First-principles data

Task: estimate the SevenNet-0 (machine-learned potential) result for the (11-20) face of La₃N₂S in P-3m1 (3.8 Å thick film).
Answer: surface energy σ 0.45 J m-2

Q: What does MACE-MPA-0 (machine-learned potential) give for a neutral Mg vacancy in Mg2SiTe4 in I-42m (56-atom cell, from the pure elements)?
A: The formation energy E_f is 2.36 eV.

Q: What does MACE-MPA-0 (machine-learned potential) give for HfS₄Ti in Imma?
A: The bulk modulus B0 is 49 GPa.

Q: What does r2SCAN give for HfCu2Si2 in I4/mmm?
A: The lattice constant a is 3.707 angstrom and the unit-cell parameter c is 10.20 angstrom.